Calculated properties

Calculations on the removal of one surface atom as SiF(g) on (2×1)-reconstructed Si(100) with one H on every dimer atom after H→F exchange of 1.7 per nm² (lateral cell area of 1.18 nm²) with r2SCAN+rVV10 (remark: not checked against measurements; an upper bound) yield a lowest-energy removal cost among the sites examined, any ligands taken off the surface of 6.25 eV.